Q: What does LDA give for Al3PAsSb (Imm2)?
A: The formation energy per atom is -0.4 eV/atom.